Formula, Symmetry, System, Functional, Remark, Result
marcasite-type ruthenium dinitride, -, "Au atom occupying a Ru lattice site (Au_Ru), 1 in 8", HSE06, -, density of states within about 0.4 eV of the Fermi level 0.144 states/eV per atom
Sc7Si2Te2, "Imm2, orthorhombic", "Al atom occupying a Si lattice site (Al_Si), 1 in 6", PBEsol, -, density of states within about 0.4 eV of the Fermi level 1.027 states/eV per atom
V12Ga2NiPd, Fm-3, -, v2-sregTM, -, density of states within about 0.4 eV of the Fermi level 1.252 states/eV per atom; spin polarisation near the Fermi level 6.87 %; largest spin moment on one atom 0.350 μB
La6RhZn2, P-62m, "neutral Zn interstitial, 27-atom cell", TM, -, density of states within about 0.4 eV of the Fermi level 1.162 states/eV per atom
palladium silicide, "P31m, trigonal", "W atom occupying a Pd lattice site (W_Pd) (4-fold site), 1 in 18", TM, -, density of states within about 0.4 eV of the Fermi level 0.349 states/eV per atom
ZrNbSe2Te2, P2/m, "Cl substituting for Te, 1 in 8", LDA, -, density of states within about 0.4 eV of the Fermi level 0.481 states/eV per atom
Sc2RhGa3, "P63/mmc, hexagonal", "Zn atom occupying a Ga lattice site (Zn_Ga), 1 in 18", HSE06, "doubtful: the average over energy may be far from the value at the Fermi level itself, and can even change the other way", density of states within about 0.4 eV of the Fermi level 0.289 states/eV per atom
Fe6GaGe, "P-6m2, hexagonal", "neutral vacant Fe site (Va_Fe) (site 1 of 2), 24-atom cell", HSE06, -, density of states within about 0.4 eV of the Fermi level 0.356 states/eV per atom; spin polarisation near the Fermi level -35.41 %; net spin moment of the cell 46.28 μB; largest spin moment on one atom 2.958 μB
Al4Zr2C5, R-3m, "In substituting for Al (site 2 of 2), 25% In", AM05, -, density of states within about 0.4 eV of the Fermi level 0.157 states/eV per atom
MgMnIn4Se8, "R3m, rhombohedral", "P atom occupying a Se lattice site (P_Se) (next to 4 In), 1 in 16", optB88-vdW, not the ground state, density of states within about 0.4 eV of the Fermi level 0.168 states/eV per atom; spin polarisation near the Fermi level 78.89 %; net spin moment of the cell 8.962 μB; largest spin moment on one atom 4.014 μB
Ti4WIn3, "P4/mmm, tetragonal", "neutral vacant In site (Va_In) (13-fold site), 32-atom cell", r2SCAN+SOC, -, density of states within about 0.4 eV of the Fermi level 0.736 states/eV per atom
Ta3TiVC5, R3m, "neutral Ta vacancy (site 2 of 3), 40-atom cell", PBEsol, -, density of states within about 0.4 eV of the Fermi level 0.336 states/eV per atom
Sr2Au2Al, "Fdd2, orthorhombic", "neutral O in an interstitial position (O_i), 30-atom cell", PBEsol, -, density of states within about 0.4 eV of the Fermi level 0.516 states/eV per atom
SrMg8Zn4, C2/m, "neutral Mg-on-Zn antisite, 26-atom cell", PBEsol, doubtful, density of states within about 0.4 eV of the Fermi level 0.386 states/eV per atom
Mn2Fe3Co, "P3m1, trigonal", -, HSE06, -, density of states within about 0.4 eV of the Fermi level 0.255 states/eV per atom; spin polarisation near the Fermi level -26.09 %; largest spin moment on one atom 3.557 μB
NiTl6, "P4/mmm, tetragonal", -, LDA, -, density of states within about 0.4 eV of the Fermi level 0.534 states/eV per atom
Au3Cu2Ge, "P4/mmm, tetragonal", "Pb atom occupying a Ge lattice site (Pb_Ge), 1 in 4", PBEsol, -, density of states within about 0.4 eV of the Fermi level 0.316 states/eV per atom
Ag2GaAl6, "C2/m, monoclinic", "neutral O in an interstitial position (O_i), 27-atom cell", HSE06, doubtful, density of states within about 0.4 eV of the Fermi level 0.319 states/eV per atom
Mg2Sc6CO, "Fm-3m, cubic", "Cd atom occupying a Mg lattice site (Cd_Mg), 1 in 6", r2SCAN+SOC, -, density of states within about 0.4 eV of the Fermi level 0.760 states/eV per atom
Pt4AuZn10, "C2/m, monoclinic", "neutral Zn self-interstitial (Zn_i), 45-atom cell", SG4, -, density of states within about 0.4 eV of the Fermi level 0.334 states/eV per atom
Ba4SrIn6, "P-6m2, hexagonal", -, HSE06, -, density of states within about 0.4 eV of the Fermi level 0.592 states/eV per atom
La4SbN2, "Cmcm, orthorhombic", -, PBEsol, -, density of states within about 0.4 eV of the Fermi level 0.607 states/eV per atom
Y3MnAu5, "R-3, rhombohedral", "Cu atom occupying an Au lattice site (Cu_Au) (8-fold site), 1 in 20", optPBE-vdW, -, density of states within about 0.4 eV of the Fermi level 0.636 states/eV per atom; spin polarisation near the Fermi level -11.73 %; net spin moment of the cell 15.47 μB; largest spin moment on one atom 3.790 μB
Ag3Al5, P4mm, "neutral Ag vacancy (site 3 of 3), 32-atom cell", mTASK, -, density of states within about 0.4 eV of the Fermi level 0.266 states/eV per atom